Simulation summary

AlH2F adsorbed on W(110)
functional: detailed balance with unit sticking on optB88-vdW//rev-vdW-DF2
remark: the same calculation in rev-vdW-DF2 missed its lab check on binding energies; some starts fell apart, so it may be short-lived
base-10 logarithm of the desorption rate constant in s⁻¹ at 200 °C: -16.4
base-10 logarithm of the desorption rate constant in s⁻¹ at 300 °C: -10.7
base-10 logarithm of the desorption rate constant in s⁻¹ at 400 °C: -6.7

AlCl adsorbed on Ru(0001)
functional: detailed balance with unit sticking on RPBE//rev-vdW-DF2
remark: the same calculation in rev-vdW-DF2 missed its lab check on binding energies
base-10 logarithm of the desorption rate constant in s⁻¹ at 200 °C: -11.7
base-10 logarithm of the desorption rate constant in s⁻¹ at 300 °C: -7.0
base-10 logarithm of the desorption rate constant in s⁻¹ at 400 °C: -3.7

SiClF3 adsorbed on Si-terminated NbSi2(10-12)
functional: detailed balance with unit sticking on optB88-vdW//rev-vdW-DF2
remark: the same calculation in rev-vdW-DF2 missed its lab check on binding energies
base-10 logarithm of the desorption rate constant in s⁻¹ at 200 °C: 12.4
base-10 logarithm of the desorption rate constant in s⁻¹ at 300 °C: 12.8
base-10 logarithm of the desorption rate constant in s⁻¹ at 400 °C: 13.1

adsorbed MoOBr3 on the Mo–Si-terminated t-MoSi2(110) surface (t = tetragonal)
functional: detailed balance with unit sticking on r²SCAN+rVV10//rev-vdW-DF2
remark: the same calculation in rev-vdW-DF2 missed its lab check on binding energies
base-10 logarithm of the desorption rate constant in s⁻¹ at 200 °C: -33.4
base-10 logarithm of the desorption rate constant in s⁻¹ at 300 °C: -24.3
base-10 logarithm of the desorption rate constant in s⁻¹ at 400 °C: -17.8

Al(N(CH3)2)2Br adsorbed on the Al/Sc-terminated Al3Sc(111) surface
functional: detailed balance with unit sticking on optB88-vdW//rev-vdW-DF2
remark: the same calculation in rev-vdW-DF2 missed its lab check on binding energies
base-10 logarithm of the desorption rate constant in s⁻¹ at 200 °C: -3.5
base-10 logarithm of the desorption rate constant in s⁻¹ at 300 °C: 0.5
base-10 logarithm of the desorption rate constant in s⁻¹ at 400 °C: 3.3

SiClI3/δ-Ni2Si(100) (Ni-terminated, axes b < a < c)
functional: detailed balance with unit sticking on optB88-vdW//rev-vdW-DF2
remark: the same calculation in rev-vdW-DF2 missed its lab check on binding energies; some starts fell apart, so it may be short-lived
base-10 logarithm of the desorption rate constant in s⁻¹ at 200 °C: -2.4
base-10 logarithm of the desorption rate constant in s⁻¹ at 300 °C: 1.0
base-10 logarithm of the desorption rate constant in s⁻¹ at 400 °C: 3.3

CH3CH2NHCH3 on the (111) surface of rhodium
functional: detailed balance with unit sticking on optB88-vdW//rev-vdW-DF2
remark: the same calculation in rev-vdW-DF2 missed its lab check on binding energies
base-10 logarithm of the desorption rate constant in s⁻¹ at 200 °C: 2.3
base-10 logarithm of the desorption rate constant in s⁻¹ at 300 °C: 4.8
base-10 logarithm of the desorption rate constant in s⁻¹ at 400 °C: 6.6

atomic Cl adsorbate on the Si-terminated TiSi(210) slab (bulk lattice parameters b < c < a)
functional: detailed balance with unit sticking on r²SCAN+rVV10//rev-vdW-DF2
remark: the same calculation in rev-vdW-DF2 missed its lab check on binding energies
base-10 logarithm of the desorption rate constant in s⁻¹ at 200 °C: -25.6
base-10 logarithm of the desorption rate constant in s⁻¹ at 300 °C: -18.7
base-10 logarithm of the desorption rate constant in s⁻¹ at 400 °C: -13.8